N12 predicts that the (0001) surface of Ti6Ta2Mo (P-3) (5.6 Å film) (remark: doubtful: it includes the strain energy of another functional's geometry) has a specific surface energy of 2.3 J/m2.
EAM (force field) predicts that tetragonal Co2Pt2Ni3 (I4/mmm) has a compression modulus of 180 GPa.
r2SCAN predicts that W substituting for Ti in Hf2Nb2TiC5 (R3m) (1 in 4) has a ΔE_sub of 1.8 eV.
r2SCAN gives Zn at the Al position (Zn_Al) (site 5 of 5) in monoclinic Nb2MoAl9 (C2/m) (site fraction 1/27) a lattice parameter along the a axis of 9.289 Å, a cell length b of 3.854 Å, a c-axis lattice parameter of 11.35 Å, a mean dopant-site bond length (CN = 12) of 2.811 Å and a relative change in mean atomic volume of -0.240 %.
PBEsol+D3(BJ) gives a 2D sheet of monoclinic SiTe2 (P2_1/c) (N = 2 layers) a computed E_g (direct) of 1.457 eV.
HSE06 predicts that a (11-20) slab of HfZrBiSb (roughly 10 angstroms thick) has an average DOS within approximately ±0.2 eV of the Fermi level of 0.484 states/eV per atom.
PBEsol gives the (110) surface plane of tetragonal Fe2CuAl3 (P4/mmm) (4.1 Å thick film) a WF of 4.6 eV.
r²SCAN+SOC predicts that cubic ordered HfZrMo0.25W0.75Ir (P-43m) has an average DOS within approximately ±0.4 eV of the Fermi level of 0.752 states/eV per atom and an alloy formation enthalpy from the F-43m parent compounds HfZrMoIr and HfZrWIr of 0.589 meV atom⁻¹.
r2SCAN predicts that a neutral H interstitial in NbCo4Ag (F-43m) (24-atom cell, from the pure elements) has a formation energy of 0.5 eV.
PBEsol predicts that the (11-20) surface plane of rhombohedral Y2PtTe (R-3m) (8.2 Å thick film) has an average DOS within approximately ±0.2 eV of the Fermi level of 0.507 states/eV per atom.
PBEsol predicts that a neutral vacant As site (Va_As) (site 2 of 4) in monoclinic Ga2AlAs2Sb (Pm) (24 atoms/cell) (remark: doubtful) has a total magnetization of the cell of 0.481 Bohr magnetons and a largest atomic spin magnetic moment of 0.028 Bohr magnetons.
WC predicts that triclinic TiV7O16 (P1) has a largest atomic spin magnetic moment of 1.064 Bohr magnetons.
TASK gives a neutral Cl-on-Cu antisite (Cl_Cu) in tetragonal H4CuBO4Cl (P4/n) (44 atoms/cell) a largest atomic spin magnetic moment of 0.742 Bohr magnetons.
HSE06 gives a (11-20) slab of ordered W0.5Mo0.5Ge (about 10 Å thick, with carbon in place of the outermost germanium) an average DOS within approximately ±0.2 eV of the Fermi level of 0.298 states/eV per atom.
LDA predicts that the (10-11) surface of Li2ZrF6 (P-31m) (12.6 Å film) has an IP of 9.9 eV.
PBEsol predicts that tetragonal LaRh2P2 (P4/nmm) (remark: doubtful: it relaxed to a cell whose proportions differ from the given one's by over 8%) has an average DOS within approximately ±0.4 eV of the Fermi level of 0.514 states/eV per atom.
SevenNet-0 (machine-learned potential) gives YBO2Se (Cmc21) a lowest optical-branch frequency at the BZ center (negative for an imaginary mode) of 76.80 1/cm.
BEEF-vdW predicts that Cl substituting for Se (site 2 of 3) in Pb3SnSSe3 (Pmm2) (1 in 12) (remark: doubtful: the cells may differ in a second way, such as a distortion that only some of them made, so their differences needn't come from the stated change) has a ΔE_sub of -0.5 eV.
HSE06 predicts that tetragonal Cu2InBi2Se2O4 (I4/mmm) has an average DOS within approximately ±0.4 eV of the Fermi level of 0.184 states/eV per atom.
HSE06 gives trigonal NbSnPtS6 (P3m1) an average DOS within approximately ±0.4 eV of the Fermi level of 0.185 states/eV per atom.
LDA predicts that a neutral vacant Sr site (Va_Sr) in cubic Sr2AgBi (Fm-3m) (relative to the pure elements, supercell of 32 atoms) (remark: doubtful: it includes the strain energy of another functional's geometry) has a formation energy of 2.9 eV.
PBEsol gives the (100) surface of ScAlGe (C2/m) (16.4 Å film) a WF of 3.5 eV.
HISS gives monoclinic K2AgAuSeS (Cm) an effective mass of electrons of 0.23 m₀.
HSE06 gives Ta4Ir5 (I4/mmm) an average DOS within approximately ±0.4 eV of the Fermi level of 0.477 states/eV per atom.
HSE03 gives a neutral Al vacancy (site 4 of 4) in ScHf2Al9 (P4/mmm) (24-atom cell) an average DOS within approximately ±0.4 eV of the Fermi level of 0.316 states/eV per atom.
PBEsol predicts that Pt at the Cu position (Pt_Cu) in stannite Cu2ZnGeTe4 (site fraction 1/10) has a ΔE_sub of 0.5 eV.
HSE06 gives Ag at the Mo position (Ag_Mo) in Mo2GaC MAX phase (P6_3/mmc) (dopant: Ag, 25%) an average DOS within approximately ±0.4 eV of the Fermi level of 0.433 states/eV per atom.
HSE06 predicts that a (010) slab of VRh5 (about 11 Å thick, with palladium in place of the outermost rhodium) has a WF of 4.5 eV.
MACE-MPA-0 (machine-learned potential) predicts that monoclinic MnPdTe4 (C2/m) has an enthalpy of formation of -0.3 eV per atom.
r2SCAN gives the (001) surface plane of tetragonal Rh4Ni (I4/mmm) (18.2 Å thick film) a WF of 5.2 eV.
r2SCAN predicts that monoclinic ZrTi3MoC4 (Cm) has a crystal density of 5.880 g/cm^3, an average nearest-neighbor distance of 2.087 Å, a lattice parameter along the a axis of 9.724 Å, a cell length b of 4.485 Å, a c-axis lattice parameter of 6.858 Å and an angle β between the conventional lattice vectors a and c of 134.3 deg.
r²SCAN+SOC predicts that neutral H in an interstitial position (H_i) in hexagonal Mo2CSi (P-6m2) (relative to the pure elements, supercell of 36 atoms) has a formation energy of 0.3 eV.